First-principles data

compound & space group & system & theory & remark & result & measured \\
\hline
BaO & Fm-3m & on the lattice of SrO & GLLB-SC & - & calculated direct band gap 3.243 eV & unstrained BaO (NaCl type, Fm-3m): smallest direct gap 3.98 eV (single crystal, 2 K, direct gap at X point) \\
CdSnO3 & R32 & +3% biaxial strain in the (0001) plane & MACE-MPA-0 (machine-learned potential) & - & lowest Γ-point phonon frequency excluding acoustic modes (imaginary reported as negative) 69.17 1/cm & - \\
rhombohedral Br4 O1 Rb6 & R-3c & - & HSE06+D3(BJ) & - & calculated direct band gap 2.635 eV & - \\
Fe2Co3Pt & Cmmm & -3% biaxial strain in the (001) plane, other dimensions held & PET-OMat-S (machine-learned potential) & - & E_strain 26.80 meV/atom; half-trace of the in-plane stress tensor (compression negative) -11.23 GPa & - \\
tetragonal La2 Ni1 O6 Sn1 & P4/mmm & - & SCAN & - & net magnetic moment μ 0.20 μB per atom & - \\
cubic lutetium monosulfide & F-43m & - & DFT-r2SCAN & - & D(E) averaged from about 0.2 eV below to about 0.2 eV above EF 0.445 states/eV per atom; average vF 6.406 10⁵ m/s; energy relative to the rock-salt phase 383.3 meV/atom & - \\
Hf2ZrCAs & R3m & - & DFT-PBEsol & - & atomic volume 17.3 Å³ per atom & - \\
hexagonal cadmium sulfide & - & +3% biaxial (0001) strain at constant perpendicular cell length & DFT-r2SCAN & - & calculated Eg 1.25 eV & unstrained CdS (greenockite, P63mc): band gap 2.4 eV \\
8H-silicon carbide & - & - & DFT-PBEsol & - & lattice parameter a 3.081 Å; c-axis length 20.15 Å; D_calc 3.216 g/cm^3; average nearest-neighbour interatomic distance 1.887 Å & a = 3.079, c = 20.147 Å (8H1 (ccch stacking)); SiC (6H, 15R and 3C mixture): density 3.22 g/cm³ (ceramic, hot-pressed, mixed polytypes) \\
SC16 aluminum arsenide & - & - & GFN1-xTB (tight binding) & - & polycrystalline transverse sound velocity 2.842 km/s; Debye temperature from elastic constants 350.8 K & AlAs (cubic, F-43m): Debye temperature 417 K (300 K) \\
monoclinic Ge1 Hf1 O8 Ti2 & Cm & - & rSCAN & doubtful: it includes the strain energy of another functional's geometry & formation enthalpy -3.08 eV/atom & - \\
Au2GeS3 & Cc & - & DFT (LDA) & doubtful: it includes the strain energy of another functional's geometry & formation enthalpy -0.12 eV/atom & - \\